Computed values

According to transition-state theory on r²SCAN+rVV10, tetrakis(dimethylamido)hafnium adsorbed on a full inhibitor layer of benzoic acid (bound by PhCOOH + NH2* → C7H5O2* + NH3; 4.3 per nm²), less one molecule per cell, on a-Si<sub>3</sub>N<sub>4</sub> surface bearing 4.3 NH<sub>2</sub> groups and 4.3 NH groups per nm² (surface cell area 1.16 nm², p = 10 Pa) (remark: not checked against measurements; one patch of a glass that a learned potential made; the slab has a lower form; with estimated vibrations) has a log10(equilibrium coverage) of the molecularly adsorbed species at 250 °C, as a fraction of sites and with reactions neglected of -9.1.
According to transition-state theory on HSE06-D3(BJ)//r²SCAN+rVV10, the reaction [C8H17O3P]H* + MoCl5 → [C8H17O3P]MoCl4* + HCl at a full inhibitor layer of octylphosphonic acid (bound by OctPO3H2 + OH* → PC8H18O3* + H2O; 4.1 per nm²), less one molecule per cell, on amorphous SiO<sub>2</sub> with 4.1 OH per 100 Å² of surface (surface cell area 1.45 nm², p = 10 Pa) (remark: not checked against measurements; from a constrained structure, not a true saddle; one patch of a glass that a learned potential made; the products lie above the transition state; the reference layer relaxed to a lower form; the slab has a lower form; with estimated vibrations) has a log10 of the surface reaction rate constant relative to the adsorbed state, k in s⁻¹, T = 400 °C of 2.3.
At the r²SCAN+rVV10 level, the reaction [C12H28NSi]* + HfCl4 → Cl* + [C12H28NSi]HfCl3* at a full inhibitor layer of (dimethylamino)dimethyl(octyl)silane (bound by SiMe2(nOct)(NMe2) → SiC12H28N* + ½ H2; 1.9 per nm²), less one molecule per cell, on bare Ru(0001) (1.57 nm² cell) (remark: not checked against measurements; from a constrained structure, not a true saddle; the reference layer relaxed to a lower form) shows a transition-state level, with the zero of energy at the separated reactants of 0.15 eV and an activation barrier from the adsorbed state of 0.65 eV.
According to rev-vdW-DF2//r²SCAN+rVV10, the reaction Ru(tmm)(CO)3 → Ru(tmm)(CO)2* + CO* (Ru(tmm)(CO)3 = tricarbonyl(trimethylenemethane)ruthenium) at a full inhibitor layer of butanethiol (bound by BuSH → C4H9S* + ½ H2; 5.9 per nm²), less one molecule per cell, on clean copper (100) surface (in-plane cell area 1.01 nm²) (remark: not checked against measurements; a product has no bond to the surface, and might desorb; the reference layer relaxed to a lower form) has a reaction energy to the adsorbed products, relative to the separated reactants of 1.48 eV.